According to DFT-HSE06, Bi₂CmO₄Br in P4/mmm has a theoretical minimum direct energy gap of 1.77 eV.
According to DFT-HSE06, CdScO(AsO4) in C2/c has a theoretical minimum direct energy gap of 3.80 eV and a theoretical E_g^SOC of 3.80 eV.